DFT results

rhombohedral Y2Rh3Zn (R-3m, rhombohedral)
functional: PET-MAD-S 1.6 (machine-learned potential)
volume: 17.6 Å³ per atom

tetragonal ordered CdS0.75Se0.25 (I4/mmm, tetragonal)
functional: r2SCAN+SOC
volume: 20.9 Å³ per atom